Simulation summary

| Formula | Space group | Case | Theory | Remark | Result |
|---|---|---|---|---|---|
| monoclinic HfO₂ | No. 14 | As-for-O substitution (As(O)), charge state -1, at the O site coordinated by 3 Hf at 2.04–2.14 Å | r²SCAN | - | ⟨q_Bader⟩ over 2 Hf atoms at 2.4 Å from the defect centre 2.44 e; atoms-in-molecules (AIM) charge of one hafnium atom 2.6 Å from the defect's center 2.50 e; atoms-in-molecules (AIM) charge of one oxygen atom 2.7 Å from the defect's center -1.30 e; 2-atom average QTAIM charge for the lower-valued of 2 kinds of O site 2.8 Å from the defect centre -1.36 e; O QTAIM charge (single atom, 2.8 Å from the defect centre, higher-valued of 2 site types there) -1.30 e; atoms-in-molecules (AIM) charge of one hafnium atom 2.8 Å from the defect's center 2.59 e |
| reaction Mo(EtCp)2* + O* → Mo(EtCp)* + cyclo[C(CH2CH3)(O)CHCHCHCH]* on Mo(110) | - | - | rev-vdW-DF2 | the saddle is only one stage's, and another may be higher; a lower path, on which other bonds change too, may exist; DFT didn't follow the whole path | dTS(Mo-C), breaking bond 2.85 Å; d(C–O) at the transition state for the incipient bond 1.49 Å; ν_imag of the transition state (magnitude, slab frozen) 92 cm^-1; net charge on the adsorbate at the saddle point (Bader partitioning) -1.59 e; ZPE correction to the forward barrier 0.08 eV |
| amorphous In-Ga-O with In:Ga = 1:1 | - | O atom (neighbours Ga at 1.86 Å (which has 4 O), Ga at 1.93 Å (4 O), In at 2.15 Å (5 O); 2.95 Å from the defect) at an O vacancy holding one H (charge 0; as H on metal; the missing O was bonded to 1 In and 2 Ga; nearest metals In at 1.6 Å, Ga at 2.0 Å, Ga at 2.7 Å, Ga at 3.5 Å and In at 3.7 Å) | r²SCAN | a learned potential made the glass; this form is never the stable one in HSE06 | s-channel spin population in the atom's projector augmented-wave sphere 0.005 electrons; atomic p spin population (PAW sphere) 0.056 electrons |
| amorphous In-Ga-Zn oxide (In:Ga:Zn = 1:4:1) | - | O atom (bonded to 1 In and 2 Ga at 1.83 to 2.11 Å), defect-free, quenched sample 2 | LAK on r²SCAN geometries | such values missed their lab check; a learned potential made the glass | ¹⁷O C_Q -4.25 MHz |
| gas-phase reaction Zn(hmds)2 → Zn(hmds) + hmds | - | hmds: bis(trimethylsilyl)amido | PBE0-D3(BJ) | - | initial-state Zn-N bond length for the ligand that is lost 1.811 Å; cumulative Wiberg-Mayer bond order of the leaving ligand to the remaining fragment 0.48; relaxed force constant of the dissociating bond 325 N/m; net Bader charge on the leaving group in the reactant -0.55 e; electronic dissociation energy to frozen fragments 409 kJ/mol |
| SiO₂ (amorphous, dried, strained and exposed Si, free OH: 1.4/nm²) | - | O atom (bonded to C, and to Si of the surface) of intact adsorbed acetone, adsorbate coverage of 0.69 per nm² | r²SCAN ΔSCF on r²SCAN+rVV10 geometries | its lab check passed, but had no case like this; one small patch, and a learned potential made the glass; the surface is metastable, as it has a lower form; at best metastable, as a reacted form is lower | O 1s initial-state shift vs. the substrate line 2.36 eV |
| C₂H₂(ads) → 2 CH(ads) on Ru(0001) with 3.9 preadsorbed O atoms per nm² | - | surface cell area 1.02 nm² | rev-vdW-DF2 | - | r‡(C–C), breaking bond 2.28 Å; ν_imag of the transition state (magnitude, slab frozen) 187 cm^-1; net charge on the adsorbate at the saddle point (Bader partitioning) -0.76 e; ZPE correction to the forward barrier -0.05 eV |
| amorphous In-Ga-Zn oxide (In:Ga:Zn = 3:1:2) | - | O atom (bonded to 3 In and 1 Zn; 3.17 Å from the defect) at an O vacancy holding one H (charge +1; as H on metal; the missing O was bonded to 4 In; nearest metals In at 2.1 Å, In at 2.3 Å, In at 2.3 Å, In at 2.5 Å and Ga at 3.5 Å) | HSE06 on r²SCAN geometries | such values missed their lab check; a learned potential made the glass | ¹⁷O C_Q -2.02 MHz |
| Cl on O's site in amorphous InGaZnO4 | - | at an O site originally bonded to Zn at 1.91 Å, In at 2.16 Å, In at 2.16 Å, In at 2.29 Å | DD-PBE0 | a learned potential made the glass; not checked against measurements; one site in one model | E_CBM - E(+1/-1) -0.50 eV |
| MoO2(HCl)(NH2)Cl adsorbed on Mo/N-terminated β-Mo2N(001) | - | - | r²SCAN+rVV10//rev-vdW-DF2 | the same calculation in rev-vdW-DF2 missed its lab check; some starts fell apart, so it may be short-lived | formation energy referenced to solid Mo and gas-phase HCl, NH₃, H₂O and H₂ -6.24 eV |
| cubic diamond (C) | - | N–Si complex (N(C)–Si(C)), ground-state configuration in each charge state | DD-r²SCAN | - | algebraically smallest eigenvalue of Pij, the elastic dipole tensor, in the +1 charge state with EF at the valence-band edge (positive if the crystal expands) 22.2 eV; median eigenvalue of Pij for q = +1 and EF = Ev (positive = lattice expansion) 25.5 eV; largest principal value of the elastic dipole tensor in charge state +1 with the Fermi level at the VBM (positive for lattice expansion) 25.5 eV |
| H-terminated Si(001)-(2×1) under +1.5% biaxial strain | - | neutral P atom on Si's site, 2.44 nm² surface cell | r²SCAN+rVV10 | this method missed its lab check | surface-layer segregation energy, referenced to the ninth layer, negative if favourable 0.03 eV; segregation energy to the 2nd atomic layer from the 9th (negative = energetically favored) -0.10 eV; energy change on moving the atom from the ninth to the third layer, between dimer rows 0.24 eV; segregation energy from layer 9 to layer 3 (beneath a dimer row), negative if favorable -0.25 eV; energy of the atom in the fourth layer between the dimer rows relative to the ninth layer 0.14 eV; E_seg, 9th → 4th layer, under a dimer row (negative if favorable) -0.17 eV |